Formula  Space group  Functional  Bulk modulus B [GPa]
B5P3AsSb  R3m  MACE-MPA-0 (machine-learned potential)  150
Ba2Ag5BiSe6  C2/m  PET-MAD-S 1.6+D3(BJ) (machine-learned potential)  49
Hf3VCN3  Pmmm  DFT-PBEsol  296
ordered AuTe0.5Se0.25S0.25  Cm  PET-MAD-S 1.6 (machine-learned potential)  28
ordered Pd2Si0.25Ge0.75  I4mm  DFT-PBEsol  176
ordered Hf2Ga0.5Al0.5N  P-6m2  DFT-PBEsol  167
ScAgCr2O8  I-4m2  PET-OMat-S (machine-learned potential)  97
YGaO2S  P4mm  DFT-PBEsol  114
Nb2Ni3Pt  C2  DFT-PBEsol  233
NbMoRuPt  Pmmm  PET-MAD-S 1.6 (machine-learned potential)  253
Sr2CuSn3  Cm  MACE-MPA-0 (machine-learned potential)  37
Mg4SSe2Te  P-4m2  PET-OMAD-S (machine-learned potential)  44
GaAlSb2  I-42d  PET-OMAD-S (machine-learned potential)  48
Y4AsBi2Sb  Cmmm  DFT-PBEsol  66
TaMo3Ni2  Fmm2  DFT-HSE06  258
CdAlSbS  R3m  MACE-MPA-0+D3(BJ) (machine-learned potential)  53